## Ir2HfGa in P4/mmm
r²SCAN results
Ga 4p orbital occupancy per atom: 2.3
barycentre of the filled part of the Ga 4p band referenced to the Fermi energy: -4.57 eV

## C6O3N6 in P21
r²SCAN+rVV10 results
density of states effective mass for electrons: 3.1 m_e
300 K effective density of conduction-band states N_C: 1.3e+20 cm^-3
energy difference between the first and second conduction bands: 0.02 eV
hole effective mass m_p*: 7.6 m_e
valence band DOS mass: 13 m_e
effective valence band density of states (300 K): 1.1e+21 cm^-3

## eta-Ti3NiAl2O
r²SCAN results
d_NN(Ti–O): 2.11 Å
d_NN(Ni–Al): 2.45 Å

## Sr3ScBi3 in C2/m
r²SCAN+SOC results
magnitude of the valence-band spin splitting: 0.00 meV
valence-band spin-splitting strength α_v: 0.00 eV Å
spin splitting of the conduction band: 0.00 meV
spin-splitting parameter α of the conduction band: 0.00 eV Å

## YAuAl2 in Cmcm
r²SCAN results
d_NN(Au–Al): 2.65 Å
d_NN(Y–Au): 2.96 Å

## RbCoScCl6 in C2
r²SCAN+U+rVV10 shifted to the HSE06 gap results
static refractive index n(0): 1.71
optical permittivity ε_opt: 2.92
RI at 589 nm: 1.74
Δn(λ → ∞): 0.021
Δn at 589 nm: 0.024
constringence: 33

## Ba2Pt2Sn in C2/c
r²SCAN results
density of states at the Fermi energy: 0.63 per eV per atom

## Ba2V(BO3)2 in C2/m
r²SCAN+U results
Ba 5p orbital occupancy per atom: 5.9
occupied Ba 5p band center relative to the valence band maximum: -13.09 eV
V 3d orbital occupancy per atom: 3.5
occupied V 3d band center relative to the valence band maximum: -0.95 eV
B 2p orbital occupancy per atom: 1.0
occupied B 2p band center relative to the valence band maximum: -6.65 eV